## hexagonal GaN (P63mc) with P substituting for 2.78% of the N atoms (1.2×10²¹ cm⁻³), periodically repeated neutral impurity with 3m point symmetry, at the pure host's r2SCAN lattice constants
r²SCAN results
remark: not checked against measurements
mean NN distance d_NN of P: 2.187 Å
length of the shortest bond to phosphorus: 2.182 Å
maximum P–ligand bond length: 2.203 Å
P displacement from the substitutional site: 0.03 Å
avg. NN bond length of the replaced host atom (undoped): 1.948 Å